Calculated properties

Compound & Space group & Method & Layer spacing in the crystal [Å] & Shortest contact between layers [Å] \\
\hline
PdInBi & Cmcm & r2SCAN+rVV10 & 9.43 & 3.72 \\